With PET-OMAD-S (machine-learned potential), we obtain for PdTa (space group P4/nmm) an incompressibility of 213 GPa.
Calculations on MoTi₃CN₃ (space group R3m) with DFT-PBEsol yield an incompressibility of 306 GPa.
With PET-OMat-S (machine-learned potential), we obtain for PtNiRh₄La₂B₂ (space group I4/mmm) an incompressibility of 158 GPa.
With DFT-PBEsol, we obtain for YNaK₂I₆ (space group R3) an incompressibility of 13 GPa.
Calculations on Pb3Se4 (space group C2/m) with DFT-PBEsol yield an incompressibility of 34 GPa.
With PET-OMAD-S (machine-learned potential), we obtain for LuBiV2O8 (space group I-4m2) an incompressibility of 123 GPa.
Calculations on Ni₂Fe₄Ti₃Hf₃ (space group I4/mmm) with PET-OMat-S (machine-learned potential) yield an incompressibility of 156 GPa.
Calculations on YLiI₄ (space group C2/m) with rVV10 yield an incompressibility of 17 GPa.